Within LDA, the (001) surface of HfNi2Te3 (C2/m) (21.3 Å film) is found to have a density of states within about 0.2 eV of the Fermi energy of 0.885 states/eV per atom. Within HSEsol, a slab model of the (110) surface of Al5Cu4Rh (about 9 Å thick ({310} on the underlying cubic axes), with Ni for the outermost Cu) is found to have a density of states within about 0.2 eV of the Fermi energy of 0.326 states/eV per atom. Within HSEsol, SnNbHfS6 (P312) is found to have a density of states within about 0.2 eV of the Fermi energy of 0.150 states/eV per atom. Within PBEsol, ordered HfSb0.25As0.5P0.25(11-20) (P-6m2) (7.5 Å film) is found to have a density of states within about 0.2 eV of the Fermi energy of 0.555 states/eV per atom.